DFT results

GW (G₀W₀@PBEsol) predicts that SrPbZr2O6 (space group Pmm2) has a calculated smallest direct gap of 4.393 eV.